Q: What does PBEsol give for Ag1 Mg1 Ti4 Zr6 (space group I4/mmm)?
A: The E_form is 0.00 eV per atom.

Task: estimate the HSE06 result for Si4 Ta1 Ti1 (space group C2/m).
Answer: E_form -0.39 eV per atom

Q: What does PBEsol give for F6 Pt1 Zr1 (space group R-3)?
A: The E_form is -2.42 eV per atom.

Q: What does r2SCAN give for S2 Se1 Sn6 Te3 (space group C2/m)?
A: The E_form is -0.31 eV per atom.